rhombohedral CrZnF6 (R-3) was studied in HISS, where its mean atomic volume equals 12.8 Å^3/atom.